DFT results

crystal, case, theory, remark, ²H QCC (C_Q) [MHz], η (EFG)
low-density non-crystalline InGaZnO4 (mass density 4.75 g/cm³), "H atom (neighbours Ga at 1.58 Å (which has 3 O), Zn at 2.24 Å (3 O); nearest O at 2.81 and 2.92 Å) at an O vacancy holding one H (charge -1; as H on metal; the missing O was bonded to 1 Ga and 2 Zn; nearest metals Ga at 1.8 Å, Zn at 2.3 Å, Zn at 2.7 Å, In at 3.1 Å and Ga at 3.8 Å)", DFT-r2SCAN, "such values missed their lab check, which had only other elements; a learned potential made the glass; metals trap two of the electrons, and in HSE06 such forms are almost never as stable as charge +1", 0.071, 0.07